Computed values

At the DFT-r2SCAN level, Cr3Co in Pm-3n shows a nearest neighbours (Cr–Cr) of 2.27 Å and a nearest neighbours (Cr–Co) of 2.54 Å.